atomic bromine adsorbed on the Si-terminated (112) surface of tetragonal WSi₂ with 14.5 preadsorbed silicon atoms per nm², slab cell with a surface area of 1.24 nm² by rev-vdW-DF2 (remark: the search may have missed a lower arrangement of the layer) → adsorbate net charge from Bader charge analysis -0.64 e, work function shift upon adsorption 0.03 eV, highest harmonic vibrational frequency of the adsorbate 184 cm⁻¹
polar Pca2₁ Hf₀.₅Zr₀.₅O₂ containing Er on 6.25% of cation sites together with compensating O-site vacancies on 1.56% of O sites, +2% biaxial strain relative to the polar phase's (001) plane, lowest-energy orientation for this phase, one Hf₁₅Zr₁₅Er₂O₆₃ SQS cell by LDA (remark: not checked against measurements) → energy above the polar Pca2_1 film -13.4 meV per formula unit